DFT results

DFT-PBEsol run on trigonal In3Al3P5N (#156) (remark: without LO-TO splitting) finished: highest-frequency Γ mode without LO–TO splitting = 689 1/cm
DFT-PBEsol run on Zr5TiO3 (P31m) finished: E_f = -1.82 eV per atom
HSE06+BSE run on monoclinic SrZrSi2O7 (#5) finished: exciton binding energy (lowest direct state) = 1.441 eV, first bright exciton energy EX = 5.314 eV, refractive index n at 589 nm with electron-hole interaction = 1.893
DFT-PBEsol run on NbPt2 (Immm), on the lattice of NbCo2 finished: electronic density of states near the Fermi level (within about 0.2 eV) = 0.456 states/eV per atom, mean Fermi speed = 6.883 10⁵ m/s
DFT-r2SCAN run on tetragonal ordered Ga0.5Al0.5P (#115), at 3 GPa finished: cell volume per atom = 19.7 A^3/atom
WC run on tetragonal TaRu5Si4 (#123), at 2 GPa finished: electronic density of states near the Fermi level (within about 0.2 eV) = 0.367 states/eV per atom
DFT-r2SCAN run on cubic SrCaCdGa (#216) finished: bulk resistivity at room temperature = 34.2 uOhm cm
DFT-r2SCAN run on SrLiBi (I41md) finished: theoretical density = 5.505 g/cm³, average nearest-neighbor distance ⟨dNN⟩ = 3.018 Å, unit cell dimension a = 4.705 Å, c lattice constant = 16.54 Å, mean distance between the lithium site and the 3 closest atoms = 2.737 Å
GAM run on orthorhombic B2NP (#26) finished: polycrystalline longitudinal elastic wave velocity vl = 12.73 km/s, transverse elastic wave velocity in the polycrystal = 8.370 km/s, Debye temperature from elastic wave velocities = 1328 K
DFT-PBEsol run on monoclinic BeCdSe2 (#8), at 1 GPa finished: cell volume per atom = 21.5 A^3/atom
DFT (LDA) run on orthorhombic ReRh2 (#63), +2% biaxial strain in the (010) plane finished: electronic density of states near the Fermi level (within about 0.2 eV) = 0.664 states/eV per atom, elastic strain energy = 22.61 meV/atom, mean in-plane stress σ∥ (positive = tensile) = 13.07 GPa
optPBE-vdW run on BaGa6 (P4/mmm) finished: E_f = -0.28 eV per atom